First-principles data

Within hybrid DFT (HSE06), trigonal GeAsTe in P3m1 is found to have a calculated band gap of 0.00 eV.

Within r²SCAN+rVV10, tetragonal TlLiSb2 in P4/mmm is found to have a magnetic moment of 0.00 μB/atom.

Within hybrid DFT (HSE06), tetragonal WNa2S4 in I-42m is found to have a calculated band gap of 2.24 eV.

Within DFT (r2SCAN), rhombohedral CdMgNa2F6 in R3 is found to have a calculated minimum vertical gap between the valence and conduction bands of 5.70 eV.

Within r²SCAN+rVV10, monoclinic La2O6C4 in C2/m is found to have a magnetic moment of 0.00 μB/atom.

monoclinic GaSrLiN2 in P2/m was studied in r²SCAN+rVV10, where its electron band mass equals 0.25 m_e.

orthorhombic NbCaSr2Sb3O in Pnma was studied in DFT (r2SCAN), where its average volume per atom equals 31.5 Å3/atom.

Within DFT (r2SCAN), tetragonal Au4Li in I4/m is found to have an average volume per atom of 16.8 Å3/atom.

orthorhombic LiSi8 in Pmm2 was studied in DFT (r2SCAN), where its calculated density equals 2.32 g/cm³, its energy of cohesion equals 4.27 eV atom⁻¹ and its density of states at the Fermi level equals 0.308 per eV per atom.

orthorhombic MgNa2SiS4 in Pmn2_1 was studied in DFT (PBEsol), where its calculated density equals 2.00 g/cm³.

Within r²SCAN+rVV10, from the optical spectrum, tetragonal Rb2Te7 in P4/m is found to have an ωp,intra of 5.68 eV.

Within r²SCAN+rVV10, tetragonal CdSrCs2Br6 in I4/m is found to have a highest Γ-point phonon frequency without LO–TO splitting of 175 1/cm, an absolute Raman efficiency of the dominant line at wavenumbers greater than 50 cm⁻¹ of 21.0 10⁻⁹ per cm and steradian, a differential Raman cross-section per unit volume summed over all non-LO lines above 50 cm⁻¹ of 64.4 10⁻⁹ per cm and steradian and an area fraction of the most intense Raman band among all bands above 50 cm⁻¹ (excluding longitudinal modes) of 33 %.

rhombohedral BiLiSe2 in R-3m was studied in r²SCAN+rVV10, where its calculated density equals 6.51 g/cm³, its decomposition energy ΔEd (compound minus competing phases) equals -21 meV/atom and its energy of cohesion equals 3.22 eV atom⁻¹.

Within r²SCAN+rVV10, tetragonal ThLuO3Br in P4/nmm is found to have a wavenumber of the lowest optical phonon at the Γ point of 43 1/cm, a highest zone-centre vibrational frequency including the LO shift of 603 1/cm and a lowest principal value of static εr of 9.02.

Within DFT (r2SCAN), hexagonal In2SrP2 in P6_3/mmc is found to have an E_form of -0.79 eV atom⁻¹.

Within DFT (r2SCAN), orthorhombic CsZnPO4 (cesium zinc phosphate) in Pnma is found to have an E_form of -2.30 eV atom⁻¹.